First-principles data

Formula  Space group  System  Theory  Remark  Result
PbFBr  P4/nmm  -  DFT-PBE  -  hole eff. mass (directional harmonic avg.) 1.283 m_0
ScTaO4  P-4m2  at 7.5 GPa  DFT-PBE  -  hole eff. mass (directional harmonic avg.) 1.107 m_0
Ca3AsSb  Pmm2  +2% biaxial strain in the (001) plane  DFT-PBE  doubtful  hole eff. mass (directional harmonic avg.) 0.735 m_0
HfSi₂O₆  C222  -  DFT-PBE  doubtful  hole eff. mass (directional harmonic avg.) 1.984 m_0
Li₆BiAs (lithium bismuth arsenide)  P4/mmm  -  DFT-r2SCAN  -  hole eff. mass (directional harmonic avg.) 0.292 m_0; VRH shear modulus G 28.63 GPa; VRH Young's modulus 67.34 GPa; stiffness matrix element C11 89.82 GPa; stiffness matrix element C12 -11.87 GPa
RbLiTa2O6  Fm-3m  on the lattice of CsLiTa2O6  DFT (LDA)  doubtful  hole eff. mass (directional harmonic avg.) 1.545 m_0
ZnSc2SiO6  I4/m  -  DFT (LDA)  doubtful  hole eff. mass (directional harmonic avg.) 1.298 m_0
InAlO₃ (indium aluminum oxide)  C2/m  -  rSCAN  doubtful  hole eff. mass (directional harmonic avg.) 1.032 m_0
NASICON-type RbSn₂P₃O₁₂  -  +1.6% uniaxial strain along [0001], other dimensions held  DFT-PBEsol  doubtful  hole eff. mass (directional harmonic avg.) 7.724 m_0
MgIr₂O₄ (magnesium iridium oxide)  Fd-3m  +3% biaxial strain in the (001) plane, other dimensions held  mBJ  doubtful  hole eff. mass (directional harmonic avg.) 6.438 m_0
manganese gallate  Fd-3m  +3% uniaxial strain along [110]  DFT-PBEsol  doubtful  hole eff. mass (directional harmonic avg.) 1.837 m_0
Fe₂Se₃O₉  P6₃/m  -1.5% uniaxial strain along [0001]  DFT-r2SCAN  not the ground state; doubtful  hole eff. mass (directional harmonic avg.) 3.358 m_0
Ag₂ClI  R-3m  -  DFT-PBE  -  hole eff. mass (directional harmonic avg.) 0.461 m_0
BaCaTiO₄ (barium calcium titanium oxide)  I4mm  -  DFT-r2SCAN  -  hole eff. mass (directional harmonic avg.) 1.341 m_0
MgSnS2  P4/nmm  at 6 GPa  optB88-vdW  -  hole eff. mass (directional harmonic avg.) 0.669 m_0
SnC₂O₆  C222  -  DFT-PBE  -  hole eff. mass (directional harmonic avg.) 2.432 m_0